When tetragonal Cs5Sr2Bi2Sb in I4mm is calculated with DFT (PBE), the max. Γ phonon freq. (computed cell) is 107.6 cm-1 and the mixing enthalpy with respect to I4/mmm Cs5Sr2Sb3 and I4/mmm Cs5Sr2Bi3 is -3.969 meV/atom.

We ran DFT (PBEsol) on tetragonal Zn2TeSe in P-4m2 and found that its max. Γ phonon freq. (computed cell) is 197.4 cm-1 and its mixing enthalpy with respect to F-43m ZnTe and F-43m ZnSe is 22.93 meV/atom.

When diamond cubic Si is calculated with GFN1-xTB (tight binding), the max. Γ phonon freq. (computed cell) is 439.5 cm-1.

When monoclinic KLiTaNbO6 in C2 is calculated with SevenNet-l3i5 (machine-learned potential), the max. Γ phonon freq. (computed cell) is 730.5 cm-1.

When Si3GeO8 in C2 is calculated with DFT (PBEsol), the max. Γ phonon freq. (computed cell) is 1157 cm-1 and the mixing enthalpy with respect to P43212 SiO2 and P43212 GeO2 is 6.648 meV/atom.

We ran PET-OMAD-S (machine-learned potential) on cubic CsK3Na4Se4 in P-43m and found that its max. Γ phonon freq. (computed cell) is 167.1 cm-1.

We ran PET-OMat-S (machine-learned potential) on orthorhombic Y2ScAl3N6 in Pmmm and found that its max. Γ phonon freq. (computed cell) is 699.3 cm-1.

When InGa3Sb4 in P-43m is calculated with rev-vdW-DF2, the max. Γ phonon freq. (computed cell) is 175.4 cm-1 and the mixing enthalpy with respect to F-43m InSb and F-43m GaSb is 12.62 meV/atom.

When orthorhombic Na2AuAs in Cmcm is calculated with PET-OMat-S (machine-learned potential), the max. Γ phonon freq. (computed cell) is 221.7 cm-1.

When tetragonal MgCdGe2As4 in I-4 is calculated with DFT (r2SCAN), the max. Γ phonon freq. (computed cell) is 294.9 cm-1 and the mixing enthalpy with respect to I-42d CdGeAs2 and I-42d MgGeAs2 is -1.135 meV/atom.

We ran DFT (PBEsol) on trigonal In6P3Sb2As in P31m and found that its max. Γ phonon freq. (computed cell) is 299.6 cm-1 and its mixing enthalpy with respect to P3m1 In2PAs and P3m1 In2PSb is -0.812 meV/atom.

We ran vdW-DF-C09 on Al3InAs4 in P-43m and found that its max. Γ phonon freq. (computed cell) is 364.4 cm-1.

We ran DFT (PBE) on cubic KCl in Pm-3m and found that its max. Γ phonon freq. (computed cell) is 135.6 cm-1.

When tetragonal InAl2As3 in I-4m2 is calculated with DFT (PBEsol), the max. Γ phonon freq. (computed cell) is 367.5 cm-1.

We ran MACE-MPA-0 (machine-learned potential) on rhombohedral TiRuO3 in R3c and found that its max. Γ phonon freq. (computed cell) is 536.9 cm-1.

When a 2D form of InAlSe2 is calculated with SevenNet-0 (machine-learned potential), the max. Γ phonon freq. (computed cell) is 363.6 cm-1.

We ran r²SCAN+rVV10 on cubic Na3LiF4 in Pm-3m and found that its max. Γ phonon freq. (computed cell) is 357.5 cm-1.

We ran PET-OMAD-S (machine-learned potential) on hexagonal Cs6YSc2As3Se3 in P-62m and found that its max. Γ phonon freq. (computed cell) is 261.5 cm-1.

When NaBaPbReO6 in F-43m is calculated with WC, the max. Γ phonon freq. (computed cell) is 836.3 cm-1.

We ran DFT (LDA) on tetragonal CsRbClBr in P4/mmm and found that its max. Γ phonon freq. (computed cell) is 127.3 cm-1.

When tetragonal Hf3ZrO8 in I-42m is calculated with DFT (r2SCAN), the max. Γ phonon freq. (computed cell) is 717.8 cm-1 and the mixing enthalpy with respect to P42/nmc ZrO2 and P42/nmc HfO2 is 0.375 meV/atom.

We ran DFT (PBEsol) on HfSnGe2Si2N8 in P1 and found that its max. Γ phonon freq. (computed cell) is 913.1 cm-1, its mixing enthalpy with respect to Cc SnGeSiN4 and Cc HfGeSiN4 is 18.77 meV/atom and its hole effective mass (harmonic mean over directions) is 1.956 m_0.

We ran MACE-MPA-0 (machine-learned potential) on rhombohedral LiAgFeNi3O8 in R3m and found that its max. Γ phonon freq. (computed cell) is 513.7 cm-1.

We ran PET-MAD-S 1.6 (machine-learned potential) on orthorhombic Cd3F2Br2Cl2 in Fmmm and found that its max. Γ phonon freq. (computed cell) is 516.6 cm-1 and its mixing enthalpy with respect to I4/mmm Cd3F2Br4 and I4/mmm Cd3F2Cl4 is -1.437 meV/atom.